Computed values

GaB₄P₅ (R3m, no. 160), substitutional Sn impurity at the Ga site, site fraction 1/4 by r2SCAN+SOC (remark: doubtful: it includes the strain energy of another functional's geometry) => substitution energy 2.77 eV
In₅NiMg (P4/mmm, no. 123), neutral Ni vacancy, 28-atom cell, chemical potentials of the pure elements by HSE (remark: doubtful: it includes the strain energy of another functional's geometry) => defect formation energy 0.54 eV